Computed values

rutile germanium dioxide (P42/mnm, tetragonal), V_O–Si_Ge pair, charge +1, spin 1/2, about C2v symmetry, nucleus: Ge with 6 O at 1.87 to 1.91 Å, 3.42 Å from the atom with the most spin, mean of 4 alike by hybrid DFT (HSE06) (remark: this charge is never the stable one; the isotropic part lacks core polarization) => germanium-73 hyperfine tensor eigenvalue closest to zero -10.9 MHz, ⁷³Ge principal hyperfine coupling constant of intermediate magnitude -10.9 MHz, largest-magnitude principal value of the ⁷³Ge hyperfine tensor -11.8 MHz
Ge (germanium), Mn_Ge, at the measured lattice, charge -2, spin 5/2, about Td symmetry, nucleus: Ge with 4 Ge at 2.44 to 2.45 Å, 8.0 Å from the atom with the most spin, mean of 12 alike by hybrid DFT (HSE06) (remark: the isotropic part lacks core polarization) => germanium-73 hyperfine tensor eigenvalue closest to zero -0.58 MHz, ⁷³Ge principal hyperfine coupling constant of intermediate magnitude -0.58 MHz, largest-magnitude principal value of the ⁷³Ge hyperfine tensor -0.66 MHz
AlN (aluminum nitride), Mg_Al–Ge_Al pair, charge +1, spin 1/2, about Cs symmetry, nucleus: Ge with 4 N at 1.85 to 1.88 Å, part of the defect, 4.95 Å from the atom with the most spin by hybrid DFT (HSE06) (remark: the isotropic part lacks core polarization) => germanium-73 hyperfine tensor eigenvalue closest to zero 0.15 MHz, ⁷³Ge principal hyperfine coupling constant of intermediate magnitude 0.49 MHz, largest-magnitude principal value of the ⁷³Ge hyperfine tensor 0.51 MHz